compound & case & functional & principal ¹⁴N hyperfine value (smallest in size) [MHz] & principal ¹⁴N hyperfine value (middle in size) [MHz] & principal ¹⁴N hyperfine value (largest in size) [MHz] & core-polarization part of the isotropic ¹⁴N hyperfine coupling [MHz] \\
\hline
wurtzite AlN & Ti on the Al site adjacent to Mg on the Al site, charge -1, spin 1/2, about Cs symmetry, nucleus: N with 2 Al at 1.84 Å, 1 Ti at 1.90 Å and 1 Mg at 2.07 Å, 1.9 Å from the atom with the most spin & HSE & -3.11 & -3.15 & -4.55 & 1.14 \\